At the transition-state theory on ωB97M-V//r²SCAN+rVV10 level, the reaction O-HfI3* + H2O → O-HfI2(OH)* + HI (co-reactant's ligand exchange; following O-H* + HfI4 → O-HfI3* + HI; the grafted Hf is bonded to one O and one OH of the surface) on low-cristobalite SiO₂(101) with 4.9 single silanol groups per square nanometre (cell cross-section 1.63 nm² parallel to the surface) (remark: r2SCAN+rVV10 missed its lab check on barriers; the products lie above the transition state) shows a log10 of the rate of crossing the barrier in s⁻¹ (from the gas at 1 Torr, per free site, 300 °C) of 2.8, a log10 of the rate of crossing the barrier in s⁻¹ (from the gas at 1 Torr, per free site, 400 °C) of 2.8, a log10 of the rate constant of crossing the barrier in s⁻¹ (from the adsorbed state, 100 °C) of -0.3, a log10 of the rate constant of crossing the barrier in s⁻¹ (from the adsorbed state, 200 °C) of 2.6, a log10 of the rate constant of crossing the barrier in s⁻¹ (from the adsorbed state, 300 °C) of 4.4 and a log10 of the rate constant of crossing the barrier in s⁻¹ (from the adsorbed state, 400 °C) of 5.7.

According to transition-state theory on HSE06-D3(BJ)//r²SCAN+rVV10, the reaction SiH2Cl2(g) → SiH2Cl* + Cl* (dissociative adsorption) at the two atoms of one dimer (bare Si and bare Si) on Si(001)-(2×1):H with one Sn atom immediately below the reaction site, which is itself not part of the H coverage (cell cross-section 2.36 nm² parallel to the surface) (remark: r2SCAN+rVV10 missed its lab check on barriers) has a log10 of the rate of crossing the barrier in s⁻¹ (from the gas at 1 Torr, per free site, 400 °C) of 4.5, a log10 of the rate of crossing the barrier in s⁻¹ (from the gas at 1 Torr, per free site, 600 °C) of 3.8, a log10 of the rate of crossing the barrier in s⁻¹ (from the gas at 1 Torr, per free site, 800 °C) of 3.4 and a log10 of the rate of crossing the barrier in s⁻¹ (from the gas at 1 Torr, per free site, 1000 °C) of 3.2.

According to transition-state theory on RPBE//r²SCAN+rVV10, the reaction SiH2Cl2(g) → SiH2Cl* + Cl* (dissociative adsorption) at the two atoms of the upper terrace's last dimer (bare Si and bare Si) on H-covered Si(001)-(2×1) with rebonded SB step edges, apart from the reacting sites (cell cross-section 4.73 nm² parallel to the surface) (remark: r2SCAN+rVV10 missed its lab check on barriers) has a log10 of the rate of crossing the barrier in s⁻¹ (from the gas at 1 Torr, per free site, 400 °C) of -0.7, a log10 of the rate of crossing the barrier in s⁻¹ (from the gas at 1 Torr, per free site, 600 °C) of -0.2, a log10 of the rate of crossing the barrier in s⁻¹ (from the gas at 1 Torr, per free site, 800 °C) of 0.2 and a log10 of the rate of crossing the barrier in s⁻¹ (from the gas at 1 Torr, per free site, 1000 °C) of 0.5.

At the transition-state theory on rev-vdW-DF2//r²SCAN+rVV10 level, the reaction N-SiCl3* + NH3 → N-SiCl2(NH2)* + HCl (co-reactant's ligand exchange; following N-H* + SiCl4 → N-SiCl3* + HCl; the grafted Si is bonded to one NH of the surface) on β-Si₃N₄(0001) surface with 6.0 NH₂/nm² and 6.0 NH/nm² (cell cross-section 1.50 nm² parallel to the surface) (remark: r2SCAN+rVV10 missed its lab check on barriers; the products lie above the transition state) shows a log10 of the rate of crossing the barrier in s⁻¹ (from the gas at 1 Torr, per free site, 100 °C) of -1.2, a log10 of the rate of crossing the barrier in s⁻¹ (from the gas at 1 Torr, per free site, 200 °C) of -0.7, a log10 of the rate of crossing the barrier in s⁻¹ (from the gas at 1 Torr, per free site, 300 °C) of -0.3 and a log10 of the rate of crossing the barrier in s⁻¹ (from the gas at 1 Torr, per free site, 400 °C) of -0.1.